{"formula": "NbSiC2", "sg": "R3m", "case": "(11-20) surface, 9.6 Å film", "xc": "GGA-PBE", "DOS at E_F [states/eV per atom]": 0.292}
{"formula": "Fe3InC", "sg": "Pm-3m", "case": "Al substituting for In, 12.5% Al", "xc": "WC", "DOS within ~0.4 eV of E_F [states/eV per atom]": 0.999, "spin polarisation near the Fermi level [%]": -39.41, "net spin magnetisation per cell [Bohr magnetons]": 24.93, "maximum atom-resolved spin moment [Bohr magnetons]": 1.110}
{"formula": "ZrHf₂C₃", "sg": "Immm", "case": "(001) facet, film thickness 4.9 Å", "xc": "GGA-PBE", "work function φ [eV]": 3.58}
{"formula": "β-tellurium dioxide", "case": "nanosheet, thickness 1 layer", "xc": "r2SCAN meta-GGA", "CBM depth below vacuum [eV]": 3.32}